First-principles data

Sr-site-substituted SrTiO3 in the perovskite structure (3 Ca per 8 f.u.), one quasi-random cell, stress-free, space group Pm, pseudocubic axes a ≤ b ≤ c
functional: DFT-PBEsol
remark: the same calculation in r2SCAN+rVV10 missed its lab check; the perovskite cell's tilts and polarity may come from its cation order; the cell is polar, so this may be a frozen ferroelectric's response; omits the quantum motion that keeps real SrTiO3 non-polar
soft-mode frequency along the a axis: 52 cm^-1
soft-mode wavenumber along b: 81 cm^-1
wavenumber of the soft transverse optical phonon polarised along c: 69 cm^-1
ratio of the soft-mode dielectric strength to the ionic permittivity along a: 0.90
soft-mode dielectric strength normalised to the sum over all polar phonons (E ∥ b): 0.20
soft-mode fraction of the ionic dielectric tensor component ε_ion,cc: 0.12

Ti-site-substituted SrTiO3 in the perovskite structure (1 Zr per 4 f.u.), (111) film at 0% biaxial strain, space group P1, pseudocubic axes a ≤ b ≤ c
functional: r²SCAN+rVV10
remark: this method missed its lab check; for one orientation of the dopants; the cell is polar, so this may be a frozen ferroelectric's response; r2SCAN+rVV10 missed a lab check of how strain shifts anatase's soft mode; omits the quantum motion that keeps real SrTiO3 non-polar
soft-mode frequency along the a axis: 94 cm^-1
soft-mode wavenumber along b: 94 cm^-1
wavenumber of the soft transverse optical phonon polarised along c: 55 cm^-1
ratio of the soft-mode dielectric strength to the ionic permittivity along a: 0.25
soft-mode dielectric strength normalised to the sum over all polar phonons (E ∥ b): 0.39
soft-mode fraction of the ionic dielectric tensor component ε_ion,cc: 0.11

Al-substituted rutile TiO2 with interstitial hydrogen (8-f.u. supercell, 1 Al_Ti, 1 H_i), lowest arrangement found, (110) film at -2% biaxial strain, space group P1, the ideal rutile cell's axes a ≤ b
functional: DFT-PBEsol
remark: the same calculation in r2SCAN+rVV10 missed its lab check; the cell is polar, so this may be a frozen ferroelectric's response; r2SCAN+rVV10 missed a lab check of how strain shifts anatase's soft mode; undoped rutile TiO2 comes out much too soft
soft-mode frequency along the a axis: 173 cm^-1
soft-mode wavenumber along b: 151 cm^-1
wavenumber of the soft transverse optical phonon polarised along c: 173 cm^-1
ratio of the soft-mode dielectric strength to the ionic permittivity along a: 0.13
soft-mode dielectric strength normalised to the sum over all polar phonons (E ∥ b): 0.16
soft-mode fraction of the ionic dielectric tensor component ε_ion,cc: 0.12

a (100) superlattice of rutile TiO2 and HfO2, 3 and 3 cation planes in turn, stress-free, space group P2, the ideal rutile cell's axes
functional: r²SCAN+rVV10
remark: this method missed its lab check; the cell is polar, so this may be a frozen ferroelectric's response; undoped rutile TiO2 comes out much too soft
soft-mode frequency along the a axis: 214 cm^-1
soft-mode wavenumber along b: 195 cm^-1
wavenumber of the soft transverse optical phonon polarised along c: 267 cm^-1
ratio of the soft-mode dielectric strength to the ionic permittivity along a: 0.34
soft-mode dielectric strength normalised to the sum over all polar phonons (E ∥ b): 0.67
soft-mode fraction of the ionic dielectric tensor component ε_ion,cc: 0.53

rutile TiO2 with 2 Sc for Ti and 1 O vacancy in 8 formula units, lowest arrangement found, (110) film at +2% biaxial strain, space group Imm2, the ideal rutile cell's axes a ≤ b
functional: r²SCAN+rVV10
remark: this method missed its lab check; functionals disagree on whether it's polar; for one orientation of the dopants; r2SCAN+rVV10 missed a lab check of how strain shifts anatase's soft mode; undoped rutile TiO2 comes out much too soft
soft-mode frequency along the a axis: 95 cm^-1
soft-mode wavenumber along b: 95 cm^-1
wavenumber of the soft transverse optical phonon polarised along c: 203 cm^-1
ratio of the soft-mode dielectric strength to the ionic permittivity along a: 0.79
soft-mode dielectric strength normalised to the sum over all polar phonons (E ∥ b): 0.79
soft-mode fraction of the ionic dielectric tensor component ε_ion,cc: 0.36

anatase-phase TiO2 with 4 Sc substituted for Ti and 2 O atoms removed in a cell of 8 formula units, lowest arrangement found, stress-free, space group C2/m, the ideal anatase cell's axes a ≤ b
functional: DFT-PBEsol
remark: the same calculation in r2SCAN+rVV10 missed its lab check; the anatase cell is partly reconstructed
soft-mode frequency along the a axis: 154 cm^-1
soft-mode wavenumber along b: 317 cm^-1
wavenumber of the soft transverse optical phonon polarised along c: 317 cm^-1
ratio of the soft-mode dielectric strength to the ionic permittivity along a: 0.13
soft-mode dielectric strength normalised to the sum over all polar phonons (E ∥ b): 0.41
soft-mode fraction of the ionic dielectric tensor component ε_ion,cc: 0.29

TiO2 (rutile phase, 8-f.u. supercell, 1 Ti replaced with Hf), (101) film clamped to the lattice of MoO2, space group P1, the ideal rutile cell's axes
functional: DFT (LDA)
remark: the same calculation in r2SCAN+rVV10 missed its lab check; for one orientation of the dopants; the cell is polar, so this may be a frozen ferroelectric's response; r2SCAN+rVV10 missed a lab check of how strain shifts anatase's soft mode; undoped rutile TiO2 comes out much too soft
soft-mode frequency along the a axis: 45 cm^-1
soft-mode wavenumber along b: 45 cm^-1
wavenumber of the soft transverse optical phonon polarised along c: 96 cm^-1
ratio of the soft-mode dielectric strength to the ionic permittivity along a: 0.30
soft-mode dielectric strength normalised to the sum over all polar phonons (E ∥ b): 0.14
soft-mode fraction of the ionic dielectric tensor component ε_ion,cc: 0.25

perovskite-phase SrTiO3 with La occupying 1 of the Sr sites and Al occupying 1 of the Ti sites in 8 formula units, one quasi-random cell, stress-free, space group P1, pseudocubic axes a ≤ b ≤ c
functional: DFT (LDA)
remark: the same calculation in r2SCAN+rVV10 missed its lab check; the cell is polar, so this may be a frozen ferroelectric's response; omits the quantum motion that keeps real SrTiO3 non-polar
soft-mode frequency along the a axis: 74 cm^-1
soft-mode wavenumber along b: 74 cm^-1
wavenumber of the soft transverse optical phonon polarised along c: 74 cm^-1
ratio of the soft-mode dielectric strength to the ionic permittivity along a: 0.16
soft-mode dielectric strength normalised to the sum over all polar phonons (E ∥ b): 0.33
soft-mode fraction of the ionic dielectric tensor component ε_ion,cc: 0.61

perovskite-structured SrTiO3, (110) film clamped to the lattice of SrIrO3, space group Cc, pseudocubic axes a ≤ b
functional: DFT-PBEsol
remark: the same calculation in r2SCAN+rVV10 missed its lab check; the cell is polar, so this may be a frozen ferroelectric's response; r2SCAN+rVV10 missed a lab check of how strain shifts anatase's soft mode; omits the quantum motion that keeps real SrTiO3 non-polar
soft-mode frequency along the a axis: 47 cm^-1
soft-mode wavenumber along b: 47 cm^-1
wavenumber of the soft transverse optical phonon polarised along c: 34 cm^-1
ratio of the soft-mode dielectric strength to the ionic permittivity along a: 0.14
soft-mode dielectric strength normalised to the sum over all polar phonons (E ∥ b): 0.14
soft-mode fraction of the ionic dielectric tensor component ε_ion,cc: 0.25

Ruddlesden-Popper Sr4Ti3O10, (001) film at -1% biaxial strain, space group Cmce, the ideal Ruddlesden-Popper cell's axes a ≤ b
functional: DFT-PBEsol
remark: the same calculation in r2SCAN+rVV10 missed its lab check; r2SCAN+rVV10 missed a lab check of how strain shifts anatase's soft mode
soft-mode frequency along the a axis: 78 cm^-1
soft-mode wavenumber along b: 78 cm^-1
wavenumber of the soft transverse optical phonon polarised along c: 181 cm^-1
ratio of the soft-mode dielectric strength to the ionic permittivity along a: 0.13
soft-mode dielectric strength normalised to the sum over all polar phonons (E ∥ b): 0.13
soft-mode fraction of the ionic dielectric tensor component ε_ion,cc: 0.33

perovskite SrTiO3 with 2 La for Sr and 1 Sr vacancy in 8 formula units, lowest arrangement found, stress-free, space group P-4m2, pseudocubic axes a ≤ b ≤ c
functional: r²SCAN+rVV10
remark: this method missed its lab check; omits the quantum motion that keeps real SrTiO3 non-polar
soft-mode frequency along the a axis: 32 cm^-1
soft-mode wavenumber along b: 32 cm^-1
wavenumber of the soft transverse optical phonon polarised along c: 55 cm^-1
ratio of the soft-mode dielectric strength to the ionic permittivity along a: 0.24
soft-mode dielectric strength normalised to the sum over all polar phonons (E ∥ b): 0.24
soft-mode fraction of the ionic dielectric tensor component ε_ion,cc: 0.50

Ruddlesden-Popper Ba2TiO4, stress-free, space group Cmcm, the ideal Ruddlesden-Popper cell's axes a ≤ b
functional: DFT-PBEsol
remark: the same calculation in r2SCAN+rVV10 missed its lab check; functionals give different space groups
soft-mode frequency along the a axis: 97 cm^-1
soft-mode wavenumber along b: 97 cm^-1
wavenumber of the soft transverse optical phonon polarised along c: 183 cm^-1
ratio of the soft-mode dielectric strength to the ionic permittivity along a: 0.62
soft-mode dielectric strength normalised to the sum over all polar phonons (E ∥ b): 0.62
soft-mode fraction of the ionic dielectric tensor component ε_ion,cc: 0.51

Al-doped rutile TiO2 with 2 Al replacing Ti and 1 O vacancy per 16 formula units, lowest arrangement found, (110) film strained 50% of the way to the lattice of RuO2, space group Cm, the ideal rutile cell's axes a ≤ b
functional: r²SCAN+rVV10
remark: this method missed its lab check; the rutile cell can't hold a distortion that may lower it; for one orientation of the dopants; the cell is polar, so this may be a frozen ferroelectric's response; r2SCAN+rVV10 missed a lab check of how strain shifts anatase's soft mode; undoped rutile TiO2 comes out much too soft
soft-mode frequency along the a axis: 87 cm^-1
soft-mode wavenumber along b: 87 cm^-1
wavenumber of the soft transverse optical phonon polarised along c: 105 cm^-1
ratio of the soft-mode dielectric strength to the ionic permittivity along a: 0.31
soft-mode dielectric strength normalised to the sum over all polar phonons (E ∥ b): 0.31
soft-mode fraction of the ionic dielectric tensor component ε_ion,cc: 0.23

anatase TiO2 with 2 La for Ti and 1 W for Ti in 8 formula units, lowest arrangement found, stress-free, space group P1, the ideal anatase cell's axes a ≤ b
functional: DFT-PBEsol
remark: the same calculation in r2SCAN+rVV10 missed its lab check; the anatase cell is probably only metastable; the anatase cell is partly reconstructed
soft-mode frequency along the a axis: 46 cm^-1
soft-mode wavenumber along b: 483 cm^-1
wavenumber of the soft transverse optical phonon polarised along c: 107 cm^-1
ratio of the soft-mode dielectric strength to the ionic permittivity along a: 0.13
soft-mode dielectric strength normalised to the sum over all polar phonons (E ∥ b): 0.11
soft-mode fraction of the ionic dielectric tensor component ε_ion,cc: 0.11

perovskite-structured SrTiO3, stress-free, space group Cc, pseudocubic axes a ≤ b ≤ c
functional: r²SCAN+rVV10
remark: this method missed its lab check; functionals disagree on whether it's polar; the soft mode is very sensitive to the pseudopotentials; the cell is polar, so this may be a frozen ferroelectric's response; its symmetry isn't settled; omits the quantum motion that keeps real SrTiO3 non-polar
soft-mode frequency along the a axis: 70 cm^-1
soft-mode wavenumber along b: 18 cm^-1
wavenumber of the soft transverse optical phonon polarised along c: 18 cm^-1
ratio of the soft-mode dielectric strength to the ionic permittivity along a: 0.73
soft-mode dielectric strength normalised to the sum over all polar phonons (E ∥ b): 0.42
soft-mode fraction of the ionic dielectric tensor component ε_ion,cc: 0.42

rutile TiO2 with 1 Al for Ti and 1 F for O in 8 formula units, lowest arrangement found, (101) film clamped to the lattice of IrO2, space group P1, the ideal rutile cell's axes
functional: r²SCAN+rVV10
remark: this method missed its lab check; for one orientation of the dopants; r2SCAN+rVV10 missed a lab check of how strain shifts anatase's soft mode; undoped rutile TiO2 comes out much too soft
soft-mode frequency along the a axis: 78 cm^-1
soft-mode wavenumber along b: 101 cm^-1
wavenumber of the soft transverse optical phonon polarised along c: 122 cm^-1
ratio of the soft-mode dielectric strength to the ionic permittivity along a: 0.11
soft-mode dielectric strength normalised to the sum over all polar phonons (E ∥ b): 0.10
soft-mode fraction of the ionic dielectric tensor component ε_ion,cc: 0.61

TiO2 (rutile phase, 8-f.u. supercell, 2 Ti replaced with Sn), one quasi-random cell, stress-free, space group P1, the ideal rutile cell's axes a ≤ b
functional: r²SCAN+rVV10
remark: this method missed its lab check; functionals disagree on how polar it is; the cell is polar, so this may be a frozen ferroelectric's response; undoped rutile TiO2 comes out much too soft
soft-mode frequency along the a axis: 42 cm^-1
soft-mode wavenumber along b: 42 cm^-1
wavenumber of the soft transverse optical phonon polarised along c: 255 cm^-1
ratio of the soft-mode dielectric strength to the ionic permittivity along a: 0.36
soft-mode dielectric strength normalised to the sum over all polar phonons (E ∥ b): 0.44
soft-mode fraction of the ionic dielectric tensor component ε_ion,cc: 0.44

perovskite-structured CaTiO3, (001) film at 0% biaxial strain, space group Pnma, pseudocubic axes a ≤ b
functional: DFT (LDA)
remark: the same calculation in r2SCAN+rVV10 missed its lab check; r2SCAN+rVV10 missed a lab check of how strain shifts anatase's soft mode
soft-mode frequency along the a axis: 106 cm^-1
soft-mode wavenumber along b: 95 cm^-1
wavenumber of the soft transverse optical phonon polarised along c: 106 cm^-1
ratio of the soft-mode dielectric strength to the ionic permittivity along a: 0.26
soft-mode dielectric strength normalised to the sum over all polar phonons (E ∥ b): 0.54
soft-mode fraction of the ionic dielectric tensor component ε_ion,cc: 0.70

perovskite-structured LaAlO3, (001) film at +1% biaxial strain, space group Imma, pseudocubic axes a ≤ b
functional: r²SCAN+rVV10
remark: this method missed its lab check; r2SCAN+rVV10 missed a lab check of how strain shifts anatase's soft mode
soft-mode frequency along the a axis: 163 cm^-1
soft-mode wavenumber along b: 163 cm^-1
wavenumber of the soft transverse optical phonon polarised along c: 176 cm^-1
ratio of the soft-mode dielectric strength to the ionic permittivity along a: 0.44
soft-mode dielectric strength normalised to the sum over all polar phonons (E ∥ b): 0.44
soft-mode fraction of the ionic dielectric tensor component ε_ion,cc: 0.79

TiO2 (rutile phase, 8-f.u. supercell, 1 Ti replaced with Sn), (101) film clamped to the lattice of SnO2, space group P1, the ideal rutile cell's axes
functional: DFT (LDA)
remark: the same calculation in r2SCAN+rVV10 missed its lab check; for one orientation of the dopants; the cell is polar, so this may be a frozen ferroelectric's response; r2SCAN+rVV10 missed a lab check of how strain shifts anatase's soft mode; undoped rutile TiO2 comes out much too soft
soft-mode frequency along the a axis: 58 cm^-1
soft-mode wavenumber along b: 58 cm^-1
wavenumber of the soft transverse optical phonon polarised along c: 58 cm^-1
ratio of the soft-mode dielectric strength to the ionic permittivity along a: 0.41
soft-mode dielectric strength normalised to the sum over all polar phonons (E ∥ b): 0.37
soft-mode fraction of the ionic dielectric tensor component ε_ion,cc: 0.11

superlattice of alternating (111) layers of rock-salt MgO and BeO, 4 and 2 cation planes in turn, stress-free, space group Cm, pseudocubic axes a ≤ b ≤ c
functional: DFT-PBEsol
remark: the same calculation in r2SCAN+rVV10 missed its lab check; the rock-salt cell is partly reconstructed; functionals give different space groups
soft-mode frequency along the a axis: 59 cm^-1
soft-mode wavenumber along b: 59 cm^-1
wavenumber of the soft transverse optical phonon polarised along c: 198 cm^-1
ratio of the soft-mode dielectric strength to the ionic permittivity along a: 0.12
soft-mode dielectric strength normalised to the sum over all polar phonons (E ∥ b): 0.13
soft-mode fraction of the ionic dielectric tensor component ε_ion,cc: 0.20

perovskite SrTiO3 with 3 Ba for Sr in 4 formula units, lowest arrangement found, (001) film clamped to the lattice of SrMoO3, space group Pm, pseudocubic axes a ≤ b
functional: DFT-PBEsol
remark: the same calculation in r2SCAN+rVV10 missed its lab check; for one orientation of the dopants; the cell is polar, so this may be a frozen ferroelectric's response; r2SCAN+rVV10 missed a lab check of how strain shifts anatase's soft mode; omits the quantum motion that keeps real SrTiO3 non-polar
soft-mode frequency along the a axis: 124 cm^-1
soft-mode wavenumber along b: 124 cm^-1
wavenumber of the soft transverse optical phonon polarised along c: 157 cm^-1
ratio of the soft-mode dielectric strength to the ionic permittivity along a: 0.10
soft-mode dielectric strength normalised to the sum over all polar phonons (E ∥ b): 0.10
soft-mode fraction of the ionic dielectric tensor component ε_ion,cc: 0.25

RP Sr2TiO4, (001) film at -0.5% biaxial strain, space group I4/mmm, the ideal Ruddlesden-Popper cell's axes a ≤ b
functional: r²SCAN+rVV10
remark: this method missed its lab check; r2SCAN+rVV10 missed a lab check of how strain shifts anatase's soft mode
soft-mode frequency along the a axis: 157 cm^-1
soft-mode wavenumber along b: 157 cm^-1
wavenumber of the soft transverse optical phonon polarised along c: 221 cm^-1
ratio of the soft-mode dielectric strength to the ionic permittivity along a: 0.64
soft-mode dielectric strength normalised to the sum over all polar phonons (E ∥ b): 0.64
soft-mode fraction of the ionic dielectric tensor component ε_ion,cc: 0.30

RP Sr5Ti4O13, (001) film clamped to the lattice of SrMoO3, space group Cmc21, the ideal Ruddlesden-Popper cell's axes a ≤ b
functional: DFT-PBEsol
remark: the same calculation in r2SCAN+rVV10 missed its lab check; the cell is polar, so this may be a frozen ferroelectric's response; r2SCAN+rVV10 missed a lab check of how strain shifts anatase's soft mode
soft-mode frequency along the a axis: 56 cm^-1
soft-mode wavenumber along b: 56 cm^-1
wavenumber of the soft transverse optical phonon polarised along c: 167 cm^-1
ratio of the soft-mode dielectric strength to the ionic permittivity along a: 0.12
soft-mode dielectric strength normalised to the sum over all polar phonons (E ∥ b): 0.12
soft-mode fraction of the ionic dielectric tensor component ε_ion,cc: 0.12